compound	theory	interface energy [J/m²]
Au on c-BN(001)	r2SCAN	4.70